{"formula": "Pt1 S3 Sn1 Te1", "sg": "No. 156", "case": "+1.6% [11-20] uniaxial strain, lateral dimensions fixed", "xc": "DFT-LDA", "near-Fermi-level density of states (DOS, window half-width ≈ 0.2 eV) [states/eV per atom]": 0.238}
{"formula": "La4 Se3 Sn1", "sg": "No. 139", "case": "[110] axis strained uniaxially by -1.5%", "xc": "AM05", "near-Fermi-level density of states (DOS, window half-width ≈ 0.2 eV) [states/eV per atom]": 0.449}
{"formula": "Fe1 Ru6 Sb1", "sg": "No. 123", "case": "same cell size and shape as FeNi6Sb", "xc": "LDA (VWN)", "near-Fermi-level density of states (DOS, window half-width ≈ 0.2 eV) [states/eV per atom]": 0.801}
{"formula": "Co6SiSb", "sg": "P4/mmm", "case": "-0.75% uniaxial strain along [001]", "xc": "DFT (PBEsol)", "near-Fermi-level density of states (DOS, window half-width ≈ 0.2 eV) [states/eV per atom]": 1.423, "electron spin polarization in an energy window around EF [%]": -32.82, "largest atomic spin magnetic moment [Bohr magnetons]": 0.620, "MCA energy (positive for easy-axis anisotropy) [meV/atom]": 0.017, "magnetocrystalline anisotropy energy per unit volume (positive values favor an easy axis) [MJ/m³]": 0.250, "orbital moment of the most magnetic element [Bohr magnetons]": 0.014}